Simulation summary

* ScPd9Ag2 (P4/mmm): DFT-r2SCAN energy width ΔE of the hyperbolic window 0.00 eV, mean imaginary part of the interband dielectric function from 800 to 2500 nm 49
* NiGeTeO6 (P-31c): r2SCAN+U Te 5s PDOS per atom integrated over occupied states 0.7, band center ε_5s − E_VBM of occupied Te states -9.80 eV, Te 5p PDOS per atom integrated over occupied states 1.2, band center ε_5p − E_VBM of occupied Te states -5.54 eV, O 2p PDOS per atom integrated over occupied states 5.0, band center ε_2p − E_VBM of occupied O states -2.83 eV
* Ca2GeO4 (Pnma): DFT-r2SCAN mean Bader charge on calcium atoms 1.61 e, mean Bader charge on germanium atoms 2.38 e, mean Bader charge on oxygen atoms -1.40 e
* Sr2CdIrO6 (C2/m): DFT-r2SCAN spacing between the uppermost valence band and the next one of like spin 0.21 eV